We ran HSE06, on r²SCAN's cells on Sn2ZnMgK4 (C2/m, monoclinic) and found that its pressure coefficient of the HSE06 band gap is -8.1 meV per GPa.

When MgYCsTe2S (Cmcm, orthorhombic) is calculated with HSE06, on r²SCAN+rVV10's cells, the pressure coefficient of the HSE06 band gap is -121.5 meV per GPa and the V(dE_g/dV) from HSE06 is 2.82 eV.